DFT results

## Zr adatom on a free-standing graphene sheet with a C monovacancy edged by 3 N dopants, one on each rim site, at the first-order saddle point of the penetration path
r2SCAN+rVV10 results
remark: the spin state depends on the k-mesh
Hirshfeld moment on Zr: 0.70 Bohr magnetons
net magnetic moment (spin): 0.99 Bohr magnetons